According to r²SCAN+rVV10, an unsupported (111) nanosheet comprising 5 cationic layers of orthorhombic Pca21-Hf₀.₅Zr₀.₅O₂ (polar axis c, Hf and Zr in alternate planes, with 1 × (O replaced by 2 Cl) on each face per 45 Å² cell) (remark: not checked against measurements; it may have no barrier to the lower form; only metastable) has a polar displacement ratio u_mid/u_bulk (mid-film component along u_bulk) of 74 %, an in-plane polar displacement of cations relative to anions at the film centre (magnitude) of 0.213 Å and a surface-normal component of the polar displacement at mid-thickness (cations vs. anions, toward the positive face) of 0.065 Å.